Relaxed structures from a DFT study of cyclo[C(CH3)CHCCHCH] adsorbed on Al-terminated D023-ZrAl3(110)

They can include metastable forms and reference structures, such as a clean host or a free molecule. Learned potentials proposed many of the starting structures, and made any amorphous part.

A slab (Al66C6H6Zr18), relaxed in rev-vdW-DF2 with the first 48 atoms held:
96
Lattice="12.1265 0 0 -0.2084 12.1247 0 0 0 27.5" pbc="T T F"
Al 6.063 0 6
Al 0.993 1.01 6
Al 8.05 2.021 6
Al 2.979 3.031 6
Al 10.036 4.042 6
Al 4.966 5.052 6
Al -0.104 6.062 6
Al 6.952 7.073 6
Al 1.882 8.083 6
Al 8.938 9.094 6
Al 3.869 10.104 6
Al 10.925 11.114 6
Al 3.529 0.505 7.417
Zr 10.662 1.439 7.417
Zr 5.437 2.602 7.417
Al 0.444 3.537 7.417
Al 7.502 4.546 7.417
Zr 2.508 5.481 7.417
Zr 9.41 6.644 7.417
Al 4.416 7.579 7.417
Al 11.474 8.588 7.417
Zr 6.481 9.523 7.417
Zr 1.256 10.685 7.417
Al 8.389 11.62 7.417
Al 6.063 0 8.834
Al 0.993 1.01 8.834
Al 8.05 2.021 8.834
Al 2.979 3.031 8.834
Al 10.036 4.042 8.834
Al 4.966 5.052 8.834
Al -0.104 6.062 8.834
Al 6.952 7.073 8.834
Al 1.882 8.083 8.834
Al 8.938 9.094 8.834
Al 3.869 10.104 8.834
Al 10.925 11.114 8.834
Zr 3.451 0.581 10.25
Al 10.584 1.516 10.25
Al 5.515 2.525 10.25
Zr 0.522 3.46 10.25
Zr 7.423 4.623 10.25
Al 2.43 5.558 10.25
Al 9.488 6.567 10.25
Zr 4.495 7.502 10.25
Zr 11.396 8.665 10.25
Al 6.403 9.599 10.25
Al 1.334 10.608 10.25
Zr 8.467 11.543 10.25
Al 8.058 2.021 11.583
Al 10.034 4.043 11.59
Al 12.017 6.072 11.589
Al 1.884 8.091 11.581
Al 3.867 10.103 11.59
Al 5.864 12.118 11.589
Al 1.002 1.019 11.719
Al 2.967 3.021 11.723
Al 4.977 5.063 11.719
Al 6.943 7.064 11.725
Al 10.907 11.093 11.745
Al 8.959 9.117 11.754
Zr 2.491 5.506 13.05
Zr 1.262 10.688 13.048
Zr 10.673 1.438 13.068
Zr 5.46 2.586 13.052
Zr 9.411 6.637 13.053
Zr 6.469 9.525 13.053
Al 11.411 8.642 13.294
Al 8.429 11.568 13.303
Al 3.476 0.571 13.417
Al 0.506 3.5 13.403
Al 7.437 4.604 13.413
Al 4.474 7.516 13.416
Al 8.063 2.025 14.243
Al 10.035 4.043 14.235
Al 1.88 8.099 14.235
Al 3.863 10.103 14.234
Al 12.009 6.069 14.253
Al 5.854 12.111 14.25
Al 1.034 1.082 14.534
Al 2.983 3.04 14.533
Al 4.967 5.054 14.528
Al 6.928 7.046 14.545
Al 8.865 9.006 14.696
Al 10.967 11.2 14.728
C 9.781 10.105 16.08
H 11.815 9.136 16.386
H 8.298 11.727 16.541
C 11.151 9.976 16.59
C 9.278 11.29 16.734
C 11.411 11.007 17.526
C 10.246 11.808 17.606
H 1.427 10.852 17.687
H 10.35 0.585 18.209
C 0.564 11.201 18.274
H 0.935 0.135 18.529
H 0.563 10.634 19.22

A slab (Al66C6H6Zr18), relaxed in rev-vdW-DF2 with the first 48 atoms held:
96
Lattice="12.1265 0 0 -0.2084 12.1247 0 0 0 27.5" pbc="T T F"
Al 6.063 0 6
Al 0.993 1.01 6
Al 8.05 2.021 6
Al 2.979 3.031 6
Al 10.036 4.042 6
Al 4.966 5.052 6
Al -0.104 6.062 6
Al 6.952 7.073 6
Al 1.882 8.083 6
Al 8.938 9.094 6
Al 3.869 10.104 6
Al 10.925 11.114 6
Al 3.529 0.505 7.417
Zr 10.662 1.439 7.417
Zr 5.437 2.602 7.417
Al 0.444 3.537 7.417
Al 7.502 4.546 7.417
Zr 2.508 5.481 7.417
Zr 9.41 6.644 7.417
Al 4.416 7.579 7.417
Al 11.474 8.588 7.417
Zr 6.481 9.523 7.417
Zr 1.256 10.685 7.417
Al 8.389 11.62 7.417
Al 6.063 0 8.834
Al 0.993 1.01 8.834
Al 8.05 2.021 8.834
Al 2.979 3.031 8.834
Al 10.036 4.042 8.834
Al 4.966 5.052 8.834
Al -0.104 6.062 8.834
Al 6.952 7.073 8.834
Al 1.882 8.083 8.834
Al 8.938 9.094 8.834
Al 3.869 10.104 8.834
Al 10.925 11.114 8.834
Zr 3.451 0.581 10.25
Al 10.584 1.516 10.25
Al 5.515 2.525 10.25
Zr 0.522 3.46 10.25
Zr 7.423 4.623 10.25
Al 2.43 5.558 10.25
Al 9.488 6.567 10.25
Zr 4.495 7.502 10.25
Zr 11.396 8.665 10.25
Al 6.403 9.599 10.25
Al 1.334 10.608 10.25
Zr 8.467 11.543 10.25
Al 8.056 2.02 11.584
Al 10.035 4.04 11.587
Al 12.016 6.069 11.585
Al 1.879 8.09 11.585
Al 3.869 10.103 11.588
Al 5.862 12.12 11.589
Al 1.003 1.019 11.719
Al 2.97 3.019 11.722
Al 4.976 5.063 11.72
Al 6.943 7.064 11.723
Al 10.905 11.094 11.743
Al 8.963 9.112 11.755
Zr 10.662 1.445 13.043
Zr 5.459 2.585 13.048
Zr 9.411 6.629 13.047
Zr 2.489 5.502 13.051
Zr 6.475 9.523 13.052
Zr 1.256 10.693 13.064
Al 11.413 8.639 13.34
Al 8.461 11.546 13.326
Al 3.488 0.566 13.404
Al 0.51 3.48 13.418
Al 7.438 4.598 13.416
Al 4.473 7.515 13.413
Al 8.065 2.012 14.237
Al 10.034 4.034 14.231
Al 12.005 6.061 14.241
Al 1.881 8.098 14.246
Al 3.869 10.104 14.233
Al 5.864 12.112 14.25
Al 1.055 1.041 14.533
Al 2.985 3.031 14.53
Al 4.967 5.052 14.527
Al 6.922 7.042 14.54
Al 8.835 9.019 14.698
Al 11.024 11.157 14.723
C 9.992 9.827 16.087
H 9.215 11.931 16.493
H 11.39 8.142 16.559
C 10.007 11.194 16.637
C 11.068 9.163 16.769
C 11.03 11.288 17.618
C 11.668 10.03 17.689
H 11.326 1.301 17.876
H 0.393 9.794 18.327
C 11.557 0.378 18.429
H 0.492 0.404 18.716
H 10.967 0.402 19.361

A slab (Al66C6H6Zr18), relaxed in rev-vdW-DF2 with the first 48 atoms held:
96
Lattice="12.1265 0 0 -0.2084 12.1247 0 0 0 27.5" pbc="T T F"
Al 6.063 0 6
Al 0.993 1.01 6
Al 8.05 2.021 6
Al 2.979 3.031 6
Al 10.036 4.042 6
Al 4.966 5.052 6
Al -0.104 6.062 6
Al 6.952 7.073 6
Al 1.882 8.083 6
Al 8.938 9.094 6
Al 3.869 10.104 6
Al 10.925 11.114 6
Al 3.529 0.505 7.417
Zr 10.662 1.439 7.417
Zr 5.437 2.602 7.417
Al 0.444 3.537 7.417
Al 7.502 4.546 7.417
Zr 2.508 5.481 7.417
Zr 9.41 6.644 7.417
Al 4.416 7.579 7.417
Al 11.474 8.588 7.417
Zr 6.481 9.523 7.417
Zr 1.256 10.685 7.417
Al 8.389 11.62 7.417
Al 6.063 0 8.834
Al 0.993 1.01 8.834
Al 8.05 2.021 8.834
Al 2.979 3.031 8.834
Al 10.036 4.042 8.834
Al 4.966 5.052 8.834
Al -0.104 6.062 8.834
Al 6.952 7.073 8.834
Al 1.882 8.083 8.834
Al 8.938 9.094 8.834
Al 3.869 10.104 8.834
Al 10.925 11.114 8.834
Zr 3.451 0.581 10.25
Al 10.584 1.516 10.25
Al 5.515 2.525 10.25
Zr 0.522 3.46 10.25
Zr 7.423 4.623 10.25
Al 2.43 5.558 10.25
Al 9.488 6.567 10.25
Zr 4.495 7.502 10.25
Zr 11.396 8.665 10.25
Al 6.403 9.599 10.25
Al 1.334 10.608 10.25
Zr 8.467 11.543 10.25
Al 8.055 2.01 11.59
Al 10.036 4.042 11.592
Al 12.011 6.058 11.581
Al 1.87 8.089 11.59
Al 3.868 10.105 11.591
Al 5.851 12.114 11.582
Al 1.002 1.02 11.726
Al 2.969 3.021 11.719
Al 4.977 5.063 11.726
Al 6.945 7.066 11.714
Al 8.96 9.114 11.748
Al 10.905 11.095 11.752
Zr 2.48 5.498 13.05
Zr 10.659 1.451 13.053
Zr 5.455 2.574 13.05
Zr 9.398 6.644 13.064
Zr 6.483 9.511 13.065
Zr 1.267 10.684 13.053
Al 11.433 8.646 13.283
Al 8.447 11.581 13.292
Al 3.47 0.567 13.412
Al 0.507 3.48 13.413
Al 7.437 4.584 13.404
Al 4.453 7.516 13.4
Al 10.037 4.046 14.236
Al 12.006 6.06 14.236
Al 3.872 10.105 14.235
Al 5.852 12.108 14.239
Al 8.062 2.02 14.256
Al 1.88 8.097 14.255
Al 1.022 1.039 14.546
Al 2.978 3.03 14.527
Al 4.953 5.039 14.533
Al 6.873 6.998 14.522
Al 11.019 11.212 14.693
Al 8.842 9.015 14.804
C 10.014 10.201 16.089
H 11.209 8.304 16.359
H 8.152 11.418 16.443
C 10.293 8.856 16.568
C 8.701 10.495 16.626
C 9.229 8.388 17.379
C 8.248 9.41 17.407
H 9.693 6.288 17.467
H 7.282 9.346 17.907
C 9.155 7.053 18.048
H 8.114 6.721 18.17
H 9.609 7.085 19.052

A slab (Al66C6H6Zr18), relaxed in rev-vdW-DF2 with the first 48 atoms held:
96
Lattice="12.1265 0 0 -0.2084 12.1247 0 0 0 27.5" pbc="T T F"
Al 6.063 0 6
Al 0.993 1.01 6
Al 8.05 2.021 6
Al 2.979 3.031 6
Al 10.036 4.042 6
Al 4.966 5.052 6
Al -0.104 6.062 6
Al 6.952 7.073 6
Al 1.882 8.083 6
Al 8.938 9.094 6
Al 3.869 10.104 6
Al 10.925 11.114 6
Al 3.529 0.505 7.417
Zr 10.662 1.439 7.417
Zr 5.437 2.602 7.417
Al 0.444 3.537 7.417
Al 7.502 4.546 7.417
Zr 2.508 5.481 7.417
Zr 9.41 6.644 7.417
Al 4.416 7.579 7.417
Al 11.474 8.588 7.417
Zr 6.481 9.523 7.417
Zr 1.256 10.685 7.417
Al 8.389 11.62 7.417
Al 6.063 0 8.834
Al 0.993 1.01 8.834
Al 8.05 2.021 8.834
Al 2.979 3.031 8.834
Al 10.036 4.042 8.834
Al 4.966 5.052 8.834
Al -0.104 6.062 8.834
Al 6.952 7.073 8.834
Al 1.882 8.083 8.834
Al 8.938 9.094 8.834
Al 3.869 10.104 8.834
Al 10.925 11.114 8.834
Zr 3.451 0.581 10.25
Al 10.584 1.516 10.25
Al 5.515 2.525 10.25
Zr 0.522 3.46 10.25
Zr 7.423 4.623 10.25
Al 2.43 5.558 10.25
Al 9.488 6.567 10.25
Zr 4.495 7.502 10.25
Zr 11.396 8.665 10.25
Al 6.403 9.599 10.25
Al 1.334 10.608 10.25
Zr 8.467 11.543 10.25
Al 6.064 0.001 11.588
Al 8.043 2.021 11.583
Al 10.028 4.046 11.589
Al -0.105 6.063 11.589
Al 1.884 8.075 11.584
Al 3.875 10.096 11.587
Al 1.003 1.022 11.722
Al 2.97 3.022 11.719
Al 4.986 5.071 11.744
Al 8.948 9.102 11.724
Al 10.915 11.103 11.72
Al 6.928 7.053 11.754
Zr 10.64 1.457 13.049
Zr 5.437 2.595 13.043
Zr 6.48 9.536 13.048
Zr 2.51 5.472 13.066
Zr 9.416 6.643 13.052
Zr 1.275 10.663 13.052
Al 7.436 4.615 13.313
Al 4.474 7.532 13.326
Al 3.462 0.56 13.418
Al 0.484 3.475 13.404
Al 11.417 8.651 13.413
Al 8.453 11.566 13.416
Al 6.065 0.006 14.232
Al 8.035 2.026 14.236
Al -0.105 6.063 14.234
Al 1.882 8.068 14.245
Al 3.885 10.105 14.245
Al 10.028 4.054 14.251
Al 0.987 1.009 14.532
Al 2.916 2.998 14.536
Al 8.968 9.122 14.542
Al 10.924 11.114 14.528
Al 4.878 5.005 14.72
Al 7.046 7.149 14.695
C 5.917 6.289 16.079
H 6.792 4.217 16.437
C 5.978 4.921 16.616
H 4.428 7.89 16.575
C 4.807 6.887 16.774
C 4.971 4.758 17.601
C 4.262 5.979 17.689
H 5.082 2.623 17.862
H 3.401 6.16 18.331
C 4.727 3.516 18.398
H 3.659 3.382 18.622
H 5.259 3.551 19.363

A slab (Al66C6H6Zr18), relaxed in rev-vdW-DF2 with the first 48 atoms held:
96
Lattice="12.1265 0 0 -0.2084 12.1247 0 0 0 27.5" pbc="T T F"
Al 6.063 0 6
Al 0.993 1.01 6
Al 8.05 2.021 6
Al 2.979 3.031 6
Al 10.036 4.042 6
Al 4.966 5.052 6
Al -0.104 6.062 6
Al 6.952 7.073 6
Al 1.882 8.083 6
Al 8.938 9.094 6
Al 3.869 10.104 6
Al 10.925 11.114 6
Al 3.529 0.505 7.417
Zr 10.662 1.439 7.417
Zr 5.437 2.602 7.417
Al 0.444 3.537 7.417
Al 7.502 4.546 7.417
Zr 2.508 5.481 7.417
Zr 9.41 6.644 7.417
Al 4.416 7.579 7.417
Al 11.474 8.588 7.417
Zr 6.481 9.523 7.417
Zr 1.256 10.685 7.417
Al 8.389 11.62 7.417
Al 6.063 0 8.834
Al 0.993 1.01 8.834
Al 8.05 2.021 8.834
Al 2.979 3.031 8.834
Al 10.036 4.042 8.834
Al 4.966 5.052 8.834
Al -0.104 6.062 8.834
Al 6.952 7.073 8.834
Al 1.882 8.083 8.834
Al 8.938 9.094 8.834
Al 3.869 10.104 8.834
Al 10.925 11.114 8.834
Zr 3.451 0.581 10.25
Al 10.584 1.516 10.25
Al 5.515 2.525 10.25
Zr 0.522 3.46 10.25
Zr 7.423 4.623 10.25
Al 2.43 5.558 10.25
Al 9.488 6.567 10.25
Zr 4.495 7.502 10.25
Zr 11.396 8.665 10.25
Al 6.403 9.599 10.25
Al 1.334 10.608 10.25
Zr 8.467 11.543 10.25
Al 6.066 0.018 11.632
Al 8.031 2.018 11.639
Al 10.03 4.039 11.565
Al -0.097 6.061 11.585
Al 1.883 8.076 11.585
Al 3.871 10.11 11.565
Al 1.013 1.023 11.722
Al 2.975 3.013 11.717
Al 4.985 5.056 11.717
Al 6.939 7.053 11.724
Al 8.947 9.11 11.717
Al 10.907 11.104 11.718
Zr 10.664 1.455 13.047
Zr 9.436 6.65 13.043
Zr 6.466 9.526 13.047
Zr 1.249 10.659 13.042
Zr 5.447 2.585 13.13
Zr 2.53 5.462 13.074
Al 3.466 0.519 13.318
Al 7.486 4.601 13.318
Al 0.517 3.463 13.384
Al 4.494 7.51 13.387
Al 11.4 8.66 13.44
Al 8.399 11.612 13.407
Al 10.101 4.071 14.206
Al -0.081 6.071 14.234
Al 1.877 8.063 14.233
Al 3.843 10.048 14.205
Al 5.808 12.037 14.339
Al 8.165 2.067 14.353
Al 1.009 0.996 14.545
Al 2.93 2.973 14.536
Al 5.025 5.102 14.532
Al 6.968 7.057 14.544
Al 8.928 9.127 14.541
Al 10.893 11.124 14.542
C 6.025 1.975 15.419
H 7.502 3.518 16.112
H 4.568 0.432 16.156
C 5.576 0.854 16.239
C 7.184 2.469 16.183
C 6.38 0.738 17.421
C 7.357 1.714 17.398
H 9.42 1.819 17.997
H 6.227 0.007 18.215
C 8.414 1.982 18.418
H 8.38 3.028 18.763
H 8.303 1.329 19.294
